DFT results

[scalar-relativistic PBE0] Zr–Ta pair (neutral atoms, isolated), energies in the center-of-mass system, classical scattering by the repulsive branch of the lowest state identified (remark: not checked against measurements): transport cross section at 100 eV = 4.79 Å², transport cross section at 300 eV = 3.20 Å², transport cross section at 1000 eV = 1.86 Å², transport cross section at 3000 eV = 1.04 Å²